Sc2Ti4Si3N3 (C2/c); r²SCAN; 2p orbital population per N atom (occupied states) 4.1; band center ε_2p − EF of occupied N states -5.22 eV